First-principles data

At the r2SCAN + SOC + Boltzmann transport with a constant mean free path level, L21 CuNi₂Sb (r2SCAN-optimized geometry) (remark: the same calculation in r2SCAN missed its lab check; the lattice has imaginary phonons at 295 K in one or more functionals) shows an ordinary Hall coefficient R_0 in the weak-field limit at 295 K (negative for electron-like carriers) of 0.563 ×10⁻¹⁰ m³/C.
According to RPBE//rev-vdW-DF2, the reaction Al(CH3)F2* → Al(CH3)F* + F* on Al-terminated Al3Ti(110) (remark: this method puts whole depositions too far uphill) has an energy of reaction with all species adsorbed separately of 0.43 eV.